the gas-phase dissociation HfCpBr3⁻ → HfCpBr2 + Br⁻ was studied in ωB97M-V//ωB97X-D3(BJ) (remark: not checked against measurements), where its energy of dissociation at 0 K equals 2.02 eV.

Within ωB97M-V//ωB97X-D3(BJ), the gas-phase dissociation Mo(PhEt)(CO)3⁺ → Mo(CO)3 + PhEt⁺ (PhEt: ethylbenzene) (remark: not checked against measurements) is found to have an energy of dissociation at 0 K of 4.54 eV.

Within ωB97M-V//ωB97X-D3(BJ), the gas-phase dissociation Si(NH2)(OMe)3⁺ → Si(OMe)3⁺ + NH2 (remark: not checked against measurements) is found to have an energy of dissociation at 0 K of 1.95 eV.

the gas-phase fragmentation of SFCl⁺ to F⁺ and neutral SCl was studied in ωB97M-V//ωB97X-D3(BJ) (remark: not checked against measurements), where its energy of dissociation at 0 K equals 11.37 eV.

Within ωB97M-V//ωB97X-D3(BJ), the gas-phase dissociation CuH(dmap)⁻ → Cu(dmap)⁻ + H (dmap: 1-dimethylamino-2-propoxo) (remark: not checked against measurements) is found to have an energy of dissociation at 0 K of 3.67 eV.

CaCl⁻ formation by gas-phase elimination of atomic Cl from CaCl2⁻ was studied in ωB97M-V//ωB97X-D3(BJ) (remark: not checked against measurements), where its energy of dissociation at 0 K equals 4.72 eV.

the gas-phase F-loss channel [GeFCl2]⁺ → [GeCl2]⁺ + F was studied in ωB97M-V//ωB97X-D3(BJ) (remark: not checked against measurements), where its energy of dissociation at 0 K equals 4.35 eV.

the gas-phase dissociation TiF(OH)⁻ → Ti(OH)⁻ + F was studied in ωB97M-V//ωB97X-D3(BJ) (remark: not checked against measurements), where its energy of dissociation at 0 K equals 6.53 eV.